Calculated properties

formula; space group; method; electron occupation of the 3p subshell per potassium atom; band center ε_3p − E_VBM of occupied K states [eV]; electron occupation of the 5d subshell per holmium atom; band center ε_5d − E_VBM of occupied Ho states [eV]; electron occupation of the 3p subshell per phosphorus atom; band center ε_3p − E_VBM of occupied P states [eV]
KHoP4O12; C2/c, monoclinic; r²SCAN; 6.0; -11.09; 1.1; -3.72; 1.1; -5.78